According to ωB97M-V//ωB97X-D3(BJ), the gas-phase fragmentation of HfFCl⁺ to Cl⁺ and neutral HfF (remark: not checked against measurements) has a dissociation energy at 0 K of 10.35 eV. At the r²SCAN+rVV10 level, SiHMe3 adsorbed on AlN(0001), with NH2 on three in four of the top Al atoms and NH3 on the rest (associative (non-dissociative) adsorption at 1.00 nm⁻²) (remark: not checked against measurements; the slab has an unscreened polarization field) shows an adsorption energy (negative if bound) of -0.35 eV. At the r²SCAN+rVV10 level, an inhibitor layer of trimethoxy(phenyl)silane (bound by SiPh(OMe)3 + H* → SiC8H11O2* + CH4O) on amorphous Si3N4 with 4.3 NH2 and 4.3 NH per nm² (1.16 nm² cell) (remark: this method missed its lab check on layers' densities and losses; one patch of a glass that a learned potential made; the slab has a lower form; this layer may not form) shows a saturation coverage (until sites run out or further molecules gain over 0.5 eV less than the first) of 1.7 molecules per nm². According to r²SCAN+rVV10, Sb-doped rocksalt GaN with 4.17% of the cation sites substituted (fully relaxed, single Ga46Sb2N48 SQS) (remark: an electronic state is unsure) has a volume per cation site of 19.20 Å³. According to r²SCAN+rVV10, (benzene)(1,3-cyclohexadiene)ruthenium adsorbed on amorphous SiO2 with 4.1 OH per nm² (associative (non-dissociative) adsorption at 0.69 nm⁻²) (remark: one small patch, and a learned potential made the glass; the surface is metastable, as it has a lower form) has a deformation energy of the surface of 0.14 eV, a deformation energy of the adsorbate of 0.10 eV, an interaction energy of the deformed adsorbate and surface of -1.30 eV and a nonlocal dispersion term of the adsorption energy of -0.53 eV. At the a collision-limit estimate on PBE0-D3(BJ) level, the gas-phase reaction [AlMe2Br]2 → 2 AlMe2Br (remark: not checked against measurements) shows a log10 of an upper bound on the high-pressure rate constant in s⁻¹ (200 °C) of 5.3, a log10 of an upper bound on the high-pressure rate constant in s⁻¹ (300 °C) of 7.6 and a log10 of an upper bound on the high-pressure rate constant in s⁻¹ (400 °C) of 9.3. Measurements on Ag (Fm-3m) find a mean surface energy of 1.14 J/m² (crystal-vapor). According to GGA-PBEsol, a (5 5 7) slab of Ag in Fm-3m (unreconstructed (111) vicinal) (remark: not checked against measurements) has a surface energy of 1.09 J/m². According to r²SCAN+rVV10, MoCl5 adsorbed on a full inhibitor layer of isopropanol (bound by iPrOH → C3H7O* + ½ H2; 4.0 per nm²) on bare W(110) (1.48 nm² cell) (remark: the inhibitors move aside, over an unknown barrier) has a shortest distance from the molecule's Cl to the surface's W of 2.43 Å, a shortest distance from the molecule's Mo to the surface's W of 2.60 Å, a height of the precursor's Mo above the undisturbed layer's top heavy atom of -1.6 Å and a net Bader charge of the adsorbed molecule of -1.94 e.